At the GGA-PBEsol level, the band of the Si-C stretch of CH2 bonded to C and Si (mixed with the skeletal bend at Si bonded to C, two Cl and Si; one mode per cell) at the reacting site after the step Si-H* + Si(nPr)Cl3 → Si-Si(nPr)Cl2* + HCl on H-terminated Si(100)-(2×1) (one H per dimer atom) (1.2 nm² cell) (remark: not checked against measurements; the product may have lower forms) shows an absolute IR intensity A per cell (E-field perpendicular to the surface) of 6.4 km/mol.
At the r²SCAN ΔSCF on r²SCAN+rVV10 geometries level, an N atom (in a molecule with no bond to the surface; bonded to 2 N; accepting 2 H bonds from O) of intact adsorbed benzotriazole on α-cristobalite SiO2(101) with 4.9 single silanols per nm² (coverage 0.61 per nm²) (remark: not checked against measurements) shows a core-level N 1s binding-energy shift (relative to N bonded to 2 N in gaseous benzotriazole) of 0.18 eV, an initial-state part of the N 1s shift (relative to N bonded to 2 N in gaseous benzotriazole) of 0.99 eV and a final-state (screening) part of the N 1s shift (relative to N bonded to 2 N in gaseous benzotriazole) of -0.81 eV.
At the LAK on r²SCAN geometries level, a Ga atom (neighbours O at 1.79, 1.83, 1.85 and 1.99 Å; nearest metal Ga at 2.72 Å; 3.15 Å from the defect) at an O vacancy (charge +2; the missing O was bonded to 2 In and 1 Ga; nearest metals In at 2.6 Å, In at 2.6 Å, Zn at 2.8 Å, In at 2.9 Å and Ga at 3.1 Å) in melt-quenched amorphous InGaZnO₄ (quench rate 270 K/ps) (remark: such values missed their lab check; a learned potential made the glass) shows a C_Q (e²qQ/h) of ⁷¹Ga of 28.0 MHz and a quadrupolar asymmetry parameter η_Q of 0.37.
At the r2SCAN meta-GGA level, Al-site Cr in AlN (aluminum nitride) (in its lowest form at each charge) (remark: not checked against measurements) shows a relaxation volume of the defect with charge -1, electron chemical potential at the VBM of 5.6 Å^3, a relaxation volume at charge -1, Fermi level at the bottom of the conduction band of -1.2 Å^3, a rate of change of the formation energy with equibiaxial tensile strain in (001), charge -1, Fermi level at the top of the valence band of -251 meV/% and a rate of change of formation energy with axial tensile strain, stress applied along [100] only, charge -1, electron chemical potential at the valence band maximum of -90 meV/%.